{"compound": "half-Heusler NiSbSc", "system": "neutral scandium monovacancy (V_Sc), 24-site supercell", "method": "DFT (r2SCAN)", "average nearest-neighbor outward relaxation at the defect site [Å]": 0.018, "maximum change in position of a host atom [Å]": 0.046}
{"compound": "S4Ta2Zn", "space_group": "P-3m1, No. 164", "system": "cadmium-for-zinc substitution (Cd_Zn), 1 of 4 replaced", "method": "MS2", "remark": "doubtful: it includes the strain energy of another functional's geometry", "ΔE_sub [eV]": 0.7}
{"compound": "AsGa6N2P3", "space_group": "P1, No. 1", "method": "DFT (PBEsol)", "average distance between As and its 4 nearest neighbours [Å]": 2.427}
{"compound": "hafnium germanate (HfGeO4)", "space_group": "I-4m2, No. 119", "system": "(100) surface plane, d_slab = 3.9 Å", "method": "DFT (PBE)", "calculated bandgap [eV]": 3.1}
{"compound": "AgLiS(100) surface", "space_group": "Cmcm, No. 63", "system": "d_slab = 4.5 Å", "method": "PBE0@PBE", "electron affinity χ [eV]": 2.6}
{"compound": "ordered Hf0.8Zr0.2C(110) surface", "space_group": "C2/m, No. 12", "system": "d_slab = 12.3 Å", "method": "DFT (r2SCAN)", "density of states N(E) averaged over approximately EF ± 0.2 eV [states/eV per atom]": 0.166}
{"compound": "CsGaS2-mC16(001) surface", "space_group": "C2/c, No. 15", "system": "d_slab = 8.3 Å", "method": "PBE+D3(BJ)", "ionization energy [eV]": 5.2}
{"compound": "zirconium germanate (ZrGeO4)", "system": "slab model of the (001) surface, roughly 11 angstroms thick", "method": "DFT (PBE)", "calculated smallest direct gap [eV]": 3.662}